{"compound": "Rb2Cu3Se3", "space_group": "Cmcm", "method": "r2SCAN+rVV10", "lowest of the three principal plasma energies [eV]": 0.07, "ratio of the second-largest to the largest principal plasma energy": 0.83, "planar-surface α_s [%]": 65, "light transmittance τ_v of a layer of thickness 10 nm under daylight illumination [%]": 96, "−Re(ε)/Im(ε) at a wavelength of 633 nm": 0.00, "reflectance at 633 nm [%]": 5}
{"compound": "V2WO8", "space_group": "Pmmn", "method": "r2SCAN+U", "formation energy per atom [eV per atom]": -2.2}
{"compound": "WFeGe", "space_group": "F-43m", "system": "(110) surface plane, nonmagnetic calculation", "method": "DFT (r2SCAN)", "γ_surf [J/m^2]": 2.9}
{"compound": "sulfurous anhydride", "space_group": "Aea2", "method": "r2SCAN+rVV10", "total magnetic moment per atom [μB per atom]": 0.0}
{"compound": "ordered Cd0.5Zn0.5I2", "space_group": "I41cd", "system": "temperature: 300", "method": "r2SCAN+rVV10", "κ_L along c at 300 K (r2SCAN-BTE) [W/(m·K)]": 0.32}
{"compound": "Ba6SrZr(BO3)6", "space_group": "R-3", "method": "hybrid DFT (HSE06)", "calculated smallest direct band-gap energy E_g,dir [eV]": 5.93}
{"compound": "In2SiSe", "space_group": "I-42d", "method": "hybrid DFT (HSE06)", "total magnetic moment per atom [μB per atom]": 0.0}
{"compound": "Ra8Hg4Sn3Bi", "space_group": "Pm-3m", "method": "DFT-PBEsol", "formation energy per atom [eV per atom]": -0.6}
{"compound": "MnAlAsSe", "space_group": "R3m", "method": "DFT (r2SCAN)", "mass density [g/cm^3]": 4.11, "cohesive energy [eV per atom]": 3.82}
{"compound": "BaCrTeO6", "space_group": "C2", "method": "hybrid DFT (HSE06)", "calculated energy gap [eV]": 2.9}
{"compound": "HfO2", "space_group": "Pbca", "system": "(211) surface", "method": "DFT (r2SCAN)", "γ_surf [J/m^2]": 1.3}
{"compound": "K2GeSb2", "space_group": "Ibam", "method": "r2SCAN+rVV10", "G-modulus [GPa]": 6, "elastic modulus (E) [GPa]": 17}
{"compound": "NaZnSnSb", "space_group": "P21", "system": "(101) surface", "method": "DFT (r2SCAN)", "γ_surf [J/m^2]": 0.4}
{"compound": "BAsO3", "space_group": "Cc", "method": "QSGW with the vertex", "vertex-corrected QSGW band gap [eV]": 8.07, "E_g^dir (QSGW + vertex) [eV]": 8.50}
{"compound": "LiMgTa2O4F", "space_group": "P-6c2", "system": "temperature: 300", "method": "Boltzmann equation in PET-MAD, on a structure that the potential relaxed and DFT didn't", "proportion of lattice thermal conductivity due to interband phonon tunnelling at 300 K (Boltzmann transport, machine-learned interatomic potential) [%]": 4.09, "4-phonon scattering normalised by total scattering for heat-transporting modes at 300 K (phonon Boltzmann equation, MLFF) [%]": 5.7, "thermal-conductivity-weighted median phonon mean free path at 300 K from the BTE with a machine-learning interatomic potential [nm]": 41.2, "aa component of the lattice thermal conductivity tensor at 300 K (phonon Boltzmann equation, ML interatomic potential) [W/(m·K)]": 18.79, "b-axis lattice thermal conductivity at 300 K (machine-learned interatomic potential, phonon BTE) [W/(m·K)]": 18.79, "phonon thermal conductivity along the c axis at 300 K from the BTE with an ML potential [W/(m·K)]": 4.04}
{"compound": "La3Ni3Si7", "space_group": "Amm2", "system": "(011) surface plane, nonmagnetic calculation", "method": "DFT (r2SCAN)", "γ_surf [J/m^2]": 1.4}
{"compound": "ThIrSn", "space_group": "P-62m", "system": "(20-21) surface plane", "method": "DFT (LDA)", "γ_surf [J/m^2]": 1.5}
{"compound": "zinc monoxide", "space_group": "P4/nmm", "method": "r2SCAN+rVV10", "total magnetic moment per atom [μB per atom]": 0.0, "lab value": "ZnO (P63mc): saturation moment per atom = 0.0045 μB (298 K, defect-induced, 480 nm sputtered oxygen-tuned film; thicker films diamagnetic, SQUID magnetometry)"}
{"compound": "Ti2TeO6", "space_group": "C2", "method": "r2SCAN+rVV10", "calculated smallest direct band-gap energy E_g,dir [eV]": 2.10}
{"compound": "ZrNb3", "space_group": "Fm-3m", "method": "DFT (r2SCAN)", "mass density [g/cm^3]": 8.07, "energy above the lowest-energy combination of other phases [meV/atom]": 94, "cohesive energy [eV per atom]": 6.15, "DOS at the Fermi level [per eV per atom]": 1.74}
{"compound": "Sc2Zr3N6", "space_group": "C2/m", "method": "r2SCAN with the gap of HSE06, with independent particles", "thin-film extinction coefficient (k) at λ = 248 nm": 1.15, "Re(ñ) of the film at 248 nm": 2.53}
{"compound": "TiMnGe", "space_group": "P-62m", "system": "(11-21) surface plane, nonmagnetic calculation", "method": "DFT (r2SCAN)", "γ_surf [J/m^2]": 2.2}
{"compound": "Li4Ag3Se", "space_group": "Cmcm", "method": "DFT (r2SCAN)", "G-modulus [GPa]": 24, "elastic modulus (E) [GPa]": 61}
{"compound": "NbV", "space_group": "Fd-3m", "method": "r2SCAN+D4", "mass density [g/cm^3]": 7.47, "DOS at the Fermi level [per eV per atom]": 0.976}
{"compound": "Cu4CdSn", "space_group": "F-43m", "method": "DFT (r2SCAN)", "current spin polarisation (positive for majority spin) [%]": 0.00, "ω_p,min over all directions [eV]": 5.47, "largest plasma energy ħω_p along any direction [eV]": 5.47, "bulk resistivity times mean free path, ρ_0λ [10⁻¹⁶ Ω m²]": 16.0, "resistivity × electron MFP, best axis [10⁻¹⁶ Ω m²]": 16.0, "(ρλ)_max (worst axis) [10⁻¹⁶ Ω m²]": 16.0}
{"compound": "Cs4Mg3Br4Cl6", "space_group": "Cmce", "method": "PBE0", "calculated energy gap [eV]": 6.3}
{"compound": "MgNiMnF6", "space_group": "Pna21", "system": "(010) surface plane", "method": "r2SCAN+U", "γ_surf [J/m^2]": 0.8}
{"compound": "Mo2F", "space_group": "P-3m1", "system": "(10-12) surface plane", "method": "DFT (r2SCAN)", "remark": "perhaps lowered by a distortion", "γ_surf [J/m^2]": 0.5}
{"compound": "tantalum monoboride", "space_group": "I41/amd", "method": "DFT (r2SCAN)", "total magnetic moment per atom [μB per atom]": 0.0}
{"compound": "YZnSn", "space_group": "P63/mmc", "system": "(0001) surface plane", "method": "DFT (r2SCAN)", "E_vac − E_F [eV]": 2.2}
{"compound": "Na4NiPdC12", "space_group": "P4/mmm", "method": "hybrid DFT (HSE06)", "atomic volume [A^3/atom]": 15}
{"compound": "SrO2", "space_group": "I4/mmm", "method": "r2SCAN+rVV10", "bulk modulus B_0 [GPa]": 92}